[r²SCAN+rVV10] Si(111) capped by a monolayer of Cl, one on each topmost Si, etch step H(g) → H (on its neighbour Si), with none of the surface's bonds parted (the first reaction of H• near the Si-Si back bond of (*Si)3SiCl), 1.15 nm² slab cell (remark: not checked against measurements): E_ads before reaction (negative = bound) = -0.06 eV, product energy with respect to the separated reactants = -0.42 eV
[RPBE//r²SCAN+rVV10] amorphous SiO2 surface with 4.1 OH nm⁻², etch step (*O)3Si(OH) + HCl(g) → (*O)2SiCl(OH) + *OH (HCl breaking the Si-O back bond), 1.45 nm² cell, Si site starting with 1.60, 1.63, 1.64 and 1.64 Å bonds to O (remark: not checked against measurements; one patch of a glass that a learned potential made; one site of one small amorphous model; the surface is metastable, as it has a lower form): E_ads before reaction (negative = bound) = -0.02 eV, product energy with respect to the separated reactants = 0.12 eV, reaction energy from the separated reactants to the product, at the best site found = -0.72 eV